[scalar-relativistic ωB97M-V] Cs–Hf pair (neutral atoms, isolated), lowest electronic state found, head-on collision, by centre-of-mass energy (remark: not checked against measurements; lacks spin-orbit coupling, which matters here): distance of closest approach at 1 eV = 2.519 angstrom, distance of closest approach at 3 eV = 2.246 angstrom, distance of closest approach at 10 eV = 1.922 angstrom, distance of closest approach at 30 eV = 1.619 angstrom, distance of closest approach at 100 eV = 1.290 angstrom
[r2SCAN-D4//ωB97X-D3(BJ)] the gas-phase dissociation Ta(NtBu)F2 → TaF2 + NtBu (remark: not checked against measurements; a ground state's spin is unsure): D_0 = 5.88 eV
[ωB97M-V without VV10//ωB97X-D3(BJ)] gaseous ZrEtCl2, name: dichloro(ethyl)zirconium (remark: not checked against measurements): mean electronic polarisability at zero frequency = 14.8 Å³
[HSE06 hybrid DFT] 4H-silicon carbide, Se_C center, on the hexagonal site of C, net spin 0 μB at charge +2 and 1 μB at charge +1 (remark: such values missed their lab check): lattice relaxation energy in charge state +2, starting from the relaxed structure of charge state +1 = 0.62 eV, S (q = +2, from the q = +1 geometry) = 12, effective phonon frequency ħΩ for charge state +2 in the +2/+1 configuration coordinate diagram = 47 meV, effective phonon frequency ħΩ for charge state +1 in the +2/+1 configuration coordinate diagram = 38 meV, emission FWHM at 0 K for hole capture in charge state +1 = 0.47 eV